DFT results

We ran r2SCAN on Y3ZnAl2 [P4/mmm, no. 123] and found that its basal-plane resistivity due to electron-phonon scattering at room temperature is 28.79 micro-ohm cm, its c-axis ρe-ph at room temperature is 38.08 micro-ohm cm, its electron-phonon coupling constant λ is 0.254 and its mean free path le of conduction electrons at room temperature is 8.081 nm.

We ran PBEsol on Hf3ZrAl2 [P-3m1] (on the lattice of Hf3NbAl2) and found that its basal-plane resistivity due to electron-phonon scattering at room temperature is 51.95 micro-ohm cm, its c-axis ρe-ph at room temperature is 34.44 micro-ohm cm, its electron-phonon coupling constant λ is 0.666 and its mean free path le of conduction electrons at room temperature is 2.798 nm.

We ran r2SCAN on ZrRuCoP2 [I-4m2, no. 119] and found that its basal-plane resistivity due to electron-phonon scattering at room temperature is 45.38 micro-ohm cm, its c-axis ρe-ph at room temperature is 19.43 micro-ohm cm, its electron-phonon coupling constant λ is 0.556 and its mean free path le of conduction electrons at room temperature is 4.283 nm.

When PtPdAgGa [P4mm] (on the lattice of PtPdAgAl) is calculated with PBEsol, the basal-plane resistivity due to electron-phonon scattering at room temperature is 4.782 micro-ohm cm, the c-axis ρe-ph at room temperature is 3.558 micro-ohm cm, the electron-phonon coupling constant λ is 0.172 and the mean free path le of conduction electrons at room temperature is 29.24 nm.